Computed values

| Crystal | Space group | System | Method | Remark | Result |
|---|---|---|---|---|---|
| ScAgCuCd | F-43m | on the lattice of ScAgCuIn | HSE06 | - | minimum optical phonon frequency ω_min at the Γ point (imaginary modes negative) 92.90 cm-1 |
| tetragonal Nb3Ru4Mo | P4/mmm, #123 | - | PET-OMat-S (machine-learned potential) | - | minimum optical phonon frequency ω_min at the Γ point (imaginary modes negative) 40.25 cm-1 |
| tetragonal ordered Mo0.5W0.5S3 | P4/n, #85 | - | r²SCAN | doubtful: it relaxed to a cell whose proportions differ from the given one's by over 8% | minimum optical phonon frequency ω_min at the Γ point (imaginary modes negative) 20.45 cm-1 |
| orthorhombic NiGe | Pnma | - | PBEsol | - | minimum optical phonon frequency ω_min at the Γ point (imaginary modes negative) 105.4 cm-1 |
| orthorhombic Ni2TaAl3 | Cmmm, #65 | - | r²SCAN | - | minimum optical phonon frequency ω_min at the Γ point (imaginary modes negative) 115.1 cm-1 |
| hexagonal-diamond Ge | P63/mmc | +2.4% biaxial strain in the (11-20) plane | vdW-DF3-opt2 | - | minimum optical phonon frequency ω_min at the Γ point (imaginary modes negative) 38.03 cm-1 |
| rhombohedral ordered Sn0.125Si0.375Ge0.5 | R3m, #160 | - | PET-OMAD-S (machine-learned potential) | - | minimum optical phonon frequency ω_min at the Γ point (imaginary modes negative) 35.14 cm-1 |
| tetragonal Ta3Cr | P4/mmm, #123 | - | optPBE-vdW | - | minimum optical phonon frequency ω_min at the Γ point (imaginary modes negative) 88.90 cm-1 |
| cubic Ru (ruthenium) | Pm-3n, #223 | - | PBEsol | - | minimum optical phonon frequency ω_min at the Γ point (imaginary modes negative) 37.47 cm-1 |
| MgSc2SiO6 | R-3 | - | PBEsol | - | minimum optical phonon frequency ω_min at the Γ point (imaginary modes negative) 218.8 cm-1; one-third of the trace of the high-frequency dielectric tensor 4.262; long-wavelength index of refraction (isotropic average) 2.065; birefringence (ne − no) -0.091 |
| orthorhombic TiAg | Pmma, #51 | -2.4% biaxial strain parallel to (010) | PBEsol | - | minimum optical phonon frequency ω_min at the Γ point (imaginary modes negative) 96.87 cm-1 |
| CdHg6Se5Te2 | R3m | - | N12 | - | minimum optical phonon frequency ω_min at the Γ point (imaginary modes negative) 13.40 cm-1 |